Crystal  Symmetry  Case  Functional  Result
Bi2S2Te  R-3m  sheet, 1 layer  rVV10  formation energy from the elements -0.3 eV per atom
rhombohedral V2O3 (10-11)  -  6.0 Å film  hybrid DFT (HSE06)  electron affinity (EA) 4.2 eV
AgZn2BO4  I-42m  (100) surface, 11.8 Å film  DFT (r2SCAN)  mean nearest-neighbour (NN) spacing 1.705 angstrom; distance between the top and bottom atomic planes of the slab 11.17 angstrom; minimum atomic pair distance r_min 1.429 angstrom
G-phase Ti6Co7Al16  -  point defect Mo_Ti, 1 in 6  PET-OMat-S (machine-learned potential)  energy of substitution 0.7 eV